Computed values

Crystal  Space group  Case  Functional  Result
hexagonal ScCuBe₃Zn  P-6m2, hexagonal  (10-10) facet  r2SCAN  surface energy per unit area 1.82 J m-2
Ca2AlSbO6  P21/c  -  HSE06  computed bandgap energy 5.23 eV
MgNiTa4O12  Cmmm  (201) surface  r2SCAN  surface energy per unit area 1.33 J m-2
RhSiSe  P21/c  -  r2SCAN  formation energy per atom -0.66 eV per atom